First-principles data

* V in Im-3m, B migration by the interstitial mechanism, under 1 bar each of B2H6 and H2, as if the solution stayed dilute and no compound formed: PBEsol + harmonic transition-state theory on rescaled r2SCAN geometries and vibrations (remark: the same calculation in r2SCAN missed its lab check on diffusivities; run without spin, though r2SCAN would give the crystal moments; beyond the dilute limit, so only a formal value) log₁₀ of the permeability Φ (atoms m⁻¹ s⁻¹) at 100 °C 20.2, log₁₀ of the permeability Φ (atoms m⁻¹ s⁻¹) at 400 °C 23.9, log₁₀ of the permeability Φ (atoms m⁻¹ s⁻¹) at 800 °C 25.7
* gallium zinc oxide (amorphous, 1 Ga per 2 Zn), Zn atom (with a share of the trapped electrons; neighbours O at 1.98, 2.04 and 2.14 Å; nearest metal Ga at 2.43 Å; 1.54 Å from the defect) at an O vacancy holding one H (charge -1; as H on metal; the missing O was bonded to 1 Ga and 2 Zn; nearest metals Zn at 1.5 Å, Ga at 1.6 Å, Zn at 1.9 Å, Ga at 3.2 Å and Zn at 3.2 Å): r2SCAN (remark: a learned potential made the glass; metals trap two of the electrons, and in HSE06 such forms are almost never as stable as charge +1) change in atomic-sphere s occupancy Δns (same atom, with the defect minus without) 0.06
* free-standing (101) slab of monoclinic (P21/c) ZrO₂ with 8 cation layers, with 2 H2O taken up on each face per 42 Å² cell: r2SCAN on r2SCAN+rVV10 geometries (remark: the same calculation in r2SCAN+rVV10 missed its lab check) surface energy σ (mean of both faces, relative to the crystal and free H2O at 0 K) 0.30 J/m2, ΔE_ads per H₂O vs. the bare slab (exothermic if negative) -1.805 eV
* Cl on O's site in amorphous In-Ga-Zn oxide (In:Ga:Zn = 5:1:3): DD-PBE0 (remark: a learned potential made the glass; not checked against measurements; the sites that gave a value needn't be typical) O vacancy filling energy standard deviation across sites (½Cl₂ as the source, initial charge 0, final charge +1, Fermi energy at the CBM) 0.67 eV, O vacancy filling energy standard deviation across sites (½Cl₂ as the source, initial charge +2, final charge +1, Fermi energy at the CBM) 1.03 eV
* amorphous In-Ga oxide (In:Ga = 1:2), H atom (of a hydroxyl; nearest O at 0.991 and 1.80 Å; its O has Ga at 1.91 Å (which has 4 O), In at 2.29 Å (6 O), In at 2.33 Å (6 O)) at interstitial H (charge +1; as a hydroxyl; nearest metals Ga at 2.4 Å, Ga at 2.5 Å, In at 2.5 Å, Ga at 2.6 Å and In at 2.8 Å): LAK on r2SCAN geometries (remark: such values missed their lab check, which had only other elements; a learned potential made the glass) ²H quadrupole coupling constant C_Q 0.215 MHz, asymmetry parameter η of the electric field gradient tensor 0.01
* Si, complex of a substitutional antimony atom and a substitutional tellurium atom, in its lowest form at each charge: r2SCAN algebraically smallest eigenvalue of Pij, the elastic dipole tensor, in the 0 charge state (positive if the crystal expands) 12.2 eV, P2 (q = 0), elastic dipole tensor eigenvalue with P1 ≤ P2 ≤ P3 (positive for expansion) 12.2 eV, highest principal component of the elastic dipole tensor, P_max (charge state 0, positive for expansion of the host) 16.4 eV
* InGaZnO₄ (amorphous, quench rate = 3 K/ps), Zn atom (bonded to 5 O; 2.26 Å from the defect) at an O vacancy with one H 3.7 Å away (charge -1; as H on metal; the missing O was bonded to 1 In, 1 Ga and 2 Zn; the metals nearest to the vacant site are Ga at 1.2 Å, Ga at 1.7 Å, Ga at 2.8 Å, Zn at 3.0 Å and In at 3.3 Å): LAK on r2SCAN geometries (remark: such values missed their lab check; a learned potential made the glass; it may ionize in a larger cell; metals trap two of the electrons, and in HSE06 such forms are almost never as stable as charge +1; the sign means little, as η is near 1) ⁶⁷Zn NMR quadrupolar coupling parameter C_Q -18.7 MHz
* hydroxylated α-Al2O3(0001), with 15.3 bridging OH per nm², reaction O-AlMe(OiPr)* + H2O2 → O-Al(OMe)(OiPr)* + H2O (oxidant's insertion; following O-H* + AlMe2(OiPr) → O-AlMe(OiPr)* + CH4; the grafted Al is bonded to one O and one OH of the surface), 1.37 nm² cell: rev-vdW-DF2//r2SCAN+rVV10 (remark: not checked against measurements) pre-reaction adsorption energy, negative when bound -0.97 eV, energy change on going from the separated reactants to the separated products -3.80 eV, E(adsorbed products) − E(separated reactants), before desorption -4.49 eV, desorption energy of the gaseous product 0.68 eV
* Ru(0001) with no preadsorbed species, band of the symmetric Ru-Al stretch of Al bonded to two C and three Ru (mixed with the motion of the slab's own bonds; one mode per cell) at the reacting site after the step AlMe3 → AlMe2* + Me*, 1.0 nm² cell: rev-vdW-DF2 (remark: not checked against measurements; the product may have lower forms) infrared intensity I⊥ (per cell, field perpendicular to the surface plane) 3.2 km/mol
* BN in F-43m, Mn on B's site, charge 0, spin 2, about D2d symmetry, nucleus: Mn with 4 N at 1.81 to 1.82 Å, part of the defect and with the most spin: PBEsol on HSE06 geometries (remark: the ground state is unsure) Voronoi atomic spin population ρ 3.251 electrons
* cubic BAs in F-43m, interstitial H, net spin 0 μB at charge +1 and 1 μB at charge 0: r2SCAN (remark: such energies were too low in their lab check) vertical emission energy for radiative electron capture at charge state +1 0.83 eV, vertical defect-to-conduction-band transition energy, initial charge 0 1.20 eV, photon energy of vertical emission on hole capture at charge 0, if radiative 0.17 eV, optical ionization energy (vertical) for hole detrapping from charge +1 0.55 eV
* beta-Ga2O3 in C2/m, Hf on Ga's site next to a vacancy of Ga, charge 0, spin 1, on the Ga site with 4 O at a mean 1.84 Å and the Ga site with 4 O at a mean 1.84 Å, about C2h symmetry, nucleus: Ga with 4 O at 1.83 to 1.88 Å, 3.28 Å from the atom with the most spin, mean of 4 alike: r2SCAN on HSE06 geometries (remark: the isotropic part lacks core polarization; in a test radical the isotropic part was over 25% off the all-electron value) gallium-69 contact hyperfine constant -1.63 MHz, ⁶⁹Ga anisotropic hyperfine parameter b (A∥ = a + 2b) 0.19 MHz